Computed values

* I-42d CuAlSe2 (101) on top of I-42d CuInS2 (101): r²SCAN+rVV10 interfacial work of separation 1.38 J m⁻², distance between the closest film and substrate atoms 2.25 angstrom, interface dipole energy -0.19 eV